Simulation summary

Q: What does LAK give for KRhSe₂ (101̄0) (space group #164) (9.9 Å thick layer) (remark: doubtful: it includes the strain energy of another functional's geometry)?
A: The surface formation energy is 0.46 J/m2.

Q: What does PBEsol+DMFT give for the neutral point defect V_Te (next to 3 Mo) in ordered W₀.₂₅Mo₀.₇₅STe (space group #25) (24-atom simulation cell)?
A: The highest long-lived on-site d-electron moment in the paramagnetic (PM) phase is 0.193 μ_B and the max. d-shell μ_inst is 1.802 μ_B.

Task: estimate the HSE06 result for the point defect Pb_In in In₂Se (indium(I) selenide) (space group #164) (substituted fraction x = 1/18).
Answer: DOS within ~0.4 eV of E_F 0.235 states/eV per atom

Task: estimate the PBEsol result for Ti₂SnN (112̄0) (space group #194) (7.8 Å thick layer).
Answer: workfunction 3.71 eV

Q: What does PBEsol give for the neutral point defect V_Co in Co₂Ni₃Al₅ (space group #123) (40-atom simulation cell)?
A: The average nearest-neighbor outward relaxation at the defect site is -0.058 angstrom and the maximum change in position of a host atom is 0.062 angstrom.

Task: estimate the EV93 result for BaCu₂P₂ (100) (space group #129) (4.2 Å thick layer).
Answer: workfunction 2.74 eV

Task: estimate the HSE06+D3(BJ) result for the point defect S_O in UO₂F₂ (uranyl fluoride) (space group #166) (substituted fraction x = 1/14).
Answer: calculated widest band gap in the vicinity of the Fermi level 3.642 eV and calculated ε(lowest unoccupied) − ε(highest occupied) 3.642 eV

Task: estimate the MACE-MPA-0 (machine-learned potential) result for the point defect Sr_Ba (7-fold site) in Ba₂SnBi₂ (space group #9) (substituted fraction x = 1/12).
Answer: substitutional energy 0.19 eV

Task: estimate the LDA result for Ag substituting for Pd in Zr3PtPd2Zn3 (space group P31m) (1 in 6).
Answer: DOS within ~0.4 eV of E_F 0.743 states/eV per atom

Q: What does r2SCAN give for the neutral point defect V_Rh (5-fold site) in MgRh₆Si₄ (space group #187) (33-atom simulation cell)?
A: The average nearest-neighbor outward relaxation at the defect site is -0.013 angstrom and the maximum change in position of a host atom is 0.106 angstrom.

Q: What does PBEsol give for the point defect Gd_Nb in fergusonite yttrium niobate (substituted fraction x = 1/4)?
A: The calculated widest band gap in the vicinity of the Fermi level is 2.884 eV and the calculated ε(lowest unoccupied) − ε(highest occupied) is 0.267 eV.
Experiment gives undoped YNbO4 (C2/c) a band gap of 4.1 eV.

Task: estimate the PET-OMat-S (machine-learned potential) result for a neutral Se vacancy (site 2 of 6) in Pb6SnSSe6 (space group Cm) (42-atom cell, from the pure elements).
Answer: E_form 2.09 eV